## decomposition of surface-bound RuH(PF$_3$)$_4$ to surface-bound Ru(PF$_3$)$_4$ and hydrogen adatom on Ru(0001)
harmonic transition-state theory on optB88-vdW//rev-vdW-DF2 results
remark: the same calculation in rev-vdW-DF2 missed its lab check on barriers; a bond is so stretched that an adsorbate may be little more than its pieces; the barrier may be too low, as DFT didn't follow the whole path
log10(k$_f$/s⁻¹) at 200 °C: 7.9
log10(k$_f$/s⁻¹) at 300 °C: 8.7
log10(k$_f$/s⁻¹) at 400 °C: 9.4